compound, symmetry, system, method, remark, result
the reaction Rh(hfac)(CO)2(g) + 5/4 O2(g) → Rh(s) + CF3CHO(g) + 3/2 CF2O(g) + 1/2 CO2(g) + 3 CO(g), -, hfac: hexafluoroacetylacetonate, rev-vdW-DF2, "this method missed its lab check, putting depositions too far uphill", "ΔE_elec of reaction -1.97 eV; reaction free energy ΔG(T = 200 °C, p_i = 1 bar for each gas) -5.15 eV; reaction free energy ΔG(T = 300 °C, p_i = 1 bar for each gas) -5.76 eV; reaction free energy ΔG(T = 400 °C, p_i = 1 bar for each gas) -6.36 eV"
bare Ru(0001), -, "ordered monolayer of the phosphonic acid C11H26NO3P (R-PO(OH)2 → RPO3H* + ½ H2, R = 11-aminoundecyl), 3.17 molecules per nm², 1 per cell", rev-vdW-DF2, this kind of calculation missed its lab check, "coating thickness t (highest atom of the surface before coating to highest atom of the monolayer, H ignored) 12.0 Å"
"SiCl2SiCl3(ads) → SiCl3(ads) + SiCl2(ads) on IrSi(011) with Si termination, axes b < a < c", -, -, harmonic transition-state theory on RPBE//rev-vdW-DF2, "the barrier may be too low, as DFT didn't follow the whole path", "log10(k_1/s⁻¹), forward step, T = 200 °C 8.2; log10(k_1/s⁻¹), forward step, T = 300 °C 9.0; log10(k_1/s⁻¹), forward step, T = 400 °C 9.6; log10 k_b (s⁻¹ per site, unit coverages) at 300 °C -2.4"
2-atom tungsten nucleus on α-cristobalite SiO2(101) bearing 4.9 single (non-geminal) silanols per nm², -, "lowest-energy geometry found, no chemical reaction with the support", rev-vdW-DF2, the same calculation in r2SCAN+rVV10 missed its lab check; rests on an intact structure that is metastable against reacting with the surface, "cluster binding energy per atom vs. separated adatoms on the surface (positive = bound) 2.60 eV; adatom detachment energy (one atom, final state an isolated adatom) 5.21 eV; formation energy per metal atom (reference: bulk metal) 5.53 eV; per-atom atomization energy of the supported cluster, to free atoms and the bare surface 3.20 eV"
gaseous RuF6, -, name: ruthenium hexafluoride, r²SCAN-D4//ωB97X-D3(BJ), not checked against measurements; the double hybrid and the other functionals disagree, ionisation energy (vertical) 12.56 eV
pre-reaction complex of the gas-phase ligand exchange Rh(CH2CHCH2)3 + Al(C2H5)3 → Rh(CH2CHCH2)2(C2H5) + Al(CH2CHCH2)(C2H5)2, -, spin-zero state, ωB97X-D3(BJ), -, distance between the Rh and C atoms whose bond is broken in the reaction 2.14 Å; MBO of the Rh–C bond that breaks in the reaction 1.80; distance between the Al and C atoms whose bond is broken in the reaction 2.00 Å; MBO of the Al–C bond that breaks in the reaction 1.10; d(Rh–C) for the bond formed by the reaction 3.98 Å; Rh-C Mayer bond order (bond formed by the reaction) 0.00
indium gallium zinc oxide, No. 10, "N_O–H_i complex, Ga/Zn row ordering, q = 0, O site with Ga–O = 1.90 Å (×2) and Zn–O = 1.99–2.34 Å (×2)", r²SCAN, -, q_Bader(Zn) for one atom 2.0 Å from the defect center 1.29 e; Ga Bader charge averaged over 2 atoms located 2.0 Å from the center of the defect 1.87 e; q_Bader(O) for one atom 2.4 Å from the defect center -1.28 e; O Bader charge averaged over 2 atoms located 2.5 Å from the center of the defect -1.31 e; q_Bader(In) for one atom 2.8 Å from the defect center 1.91 e; q_Bader(Zn) for one atom 3.1 Å from the defect center 1.33 e
cleavage of the FeO–O bond in gas-phase FeO2, -, -, CCSD(T)//ωB97X-D3(BJ), not checked against measurements; some of this molecule's thresholds have a large triples correction; a ground state's spin is unsure, bond dissociation energy at 0 K 4.35 eV